- Cu3Ag5Co4 [P3m1], point defect Fe(Cu) (site 3 of 3), doped with 16.7% iron: r2SCAN electronic density of states near the Fermi level (within about 0.4 eV) 0.569 states/eV per atom, electron spin polarization in an energy window around E_F -53.60 %, net spin magnetisation per cell 18.5 Bohr magnetons, highest spin magnetic moment among all atomic sites 3.067 Bohr magnetons